Computed values

At the r²SCAN level, HfZrTiNi₂Pd₂As₄ in Pm, no. 6 shows an electrons per atom (filled shells, Hf 5d) of 3.1, a band centre from the Fermi level (filled shells, Hf 5d) of -3.37 eV, an electrons per atom (filled shells, Zr 4d) of 3.1, a band centre from the Fermi level (filled shells, Zr 4d) of -2.99 eV, an electrons per atom (filled shells, Ti 3d) of 2.9 and a band centre from the Fermi level (filled shells, Ti 3d) of -2.35 eV. At the r²SCAN level, Sr2CoGaN in P4/mmm shows an electrons per atom (filled shells, Co 3d) of 7.6, a band centre from the Fermi level (filled shells, Co 3d) of -2.51 eV, an electrons per atom (filled shells, Ga 4s) of 1.6, a band centre from the Fermi level (filled shells, Ga 4s) of -5.74 eV, an electrons per atom (filled shells, Ga 4p) of 2.7 and a band centre from the Fermi level (filled shells, Ga 4p) of -1.11 eV. At the r²SCAN level, Ni₇Si₂Sb in I4/mmm, no. 139 shows an electrons per atom (filled shells, Ni 3d) of 8.9, a band centre from the Fermi level (filled shells, Ni 3d) of -2.21 eV, an electrons per atom (filled shells, Si 3p) of 3.2, a band centre from the Fermi level (filled shells, Si 3p) of -4.45 eV, an electrons per atom (filled shells, Sb 5s) of 1.6 and a band centre from the Fermi level (filled shells, Sb 5s) of -11.09 eV. At the r²SCAN level, Hf₂Ni₄AlSi₃ in P-4m2, no. 115 shows an electrons per atom (filled shells, Hf 5d) of 3.1, a band centre from the Fermi level (filled shells, Hf 5d) of -2.76 eV, an electrons per atom (filled shells, Ni 3d) of 8.9, a band centre from the Fermi level (filled shells, Ni 3d) of -2.55 eV, an electrons per atom (filled shells, Al 3p) of 2.4 and a band centre from the Fermi level (filled shells, Al 3p) of -4.34 eV.